First-principles data

r2SCAN predicts that an O atom (bonded to 3 In and 1 Zn; 2.78 Å from the defect) at an O vacancy holding one H (charge +1; as H on metal; the missing O was bonded to 2 Ga and 1 Zn; nearest metals Ga at 1.7 Å, Zn at 2.1 Å, Ga at 2.8 Å, Zn at 2.9 Å and In at 3.4 Å) in non-crystalline In–Ga–Zn oxide with [In]:[Ga]:[Zn] = 2:1:2 (remark: such values missed their lab check; a learned potential made the glass; includes a lasting rearrangement of the glass; the sign means little, as η is near 1) has a C_Q (e²qQ/h) of ¹⁷O of 1.90 MHz and an EFG asymmetry parameter η of 0.97.